Calculated properties

With r2SCAN+rVV10, we obtain for C8H32N4O16P4 (P-1) an E(VB) − E(VB−1) of 0.00 eV.

With DFT (r2SCAN), we obtain for zinc pyrophosphate (#2) an E(VB) − E(VB−1) of 0.33 eV.